{"compound": "rutile germanium oxide", "system": "neutral Ge vacancy, supercell of 24 atoms", "method": "PBEsol", "mean outward shift of the defect site's first shell of neighbours [Å]": 0.073, "largest shift of a host atom [Å]": 0.095}
{"compound": "Cd3 Se1 Te2", "space_group": "P3m1", "method": "PBEsol", "calculated widest gap near the Fermi level [eV]": 0.262, "calculated gap between filled and empty levels [eV]": 0.262}
{"compound": "B2 PtAl", "space_group": "Pm-3m", "system": "(110) surface, 17.3 Å film", "method": "PBEsol", "mean distance to the nearest neighbour [Å]": 2.603, "distance between the film's outermost nuclei [Å]": 15.24, "shortest distance between two atoms [Å]": 2.520}
{"compound": "AuCuSb2", "space_group": "P-3m1", "system": "(10-10) surface, 11.3 Å film", "method": "PBE", "surface energy [J/m²]": 0.33}
{"compound": "hafnium titanate", "space_group": "I-4m2", "system": "(100) surface, slab thickness = 5.8 Å", "method": "PBEsol", "ionization potential [eV]": 6.64}
{"compound": "Cd1 O2 Zn1", "space_group": "P3m1", "system": "neutral Zn vacancy (site 3 of 3), 36-atom cell, μ_i = μ_i(pure element)", "method": "SevenNet-l3i5 (machine-learned potential)", "formation energy [eV]": 4.77}
{"compound": "VTaTe4", "space_group": "P2/m", "system": "sheet, 2 layers", "method": "LDA (VWN)", "net magnetic moment [μB per atom]": 0.14}
{"compound": "stishovite (SiO2)", "space_group": "P42/mnm", "system": "(001) surface, 6.7 Å film", "method": "PBEsol", "surface energy [J/m²]": 3.02, "measured": "SiO2 (amorphous, fused silica): mean surface energy 0.3 J/m² (approximate, solid-vapour)"}